Calculated properties

## trigonal CrMn3Te4 (#164)
DFT-r2SCAN results
450 nm reflectance: 39 %
550 nm reflectance: 37 %
633 nm reflectance: 37 %
650 nm reflectance: 37 %